Calculated properties

Within r2SCAN, TiNi5As in P4/mmm, No. 123 is found to have an atomic volume of 12.2 Å³ per atom.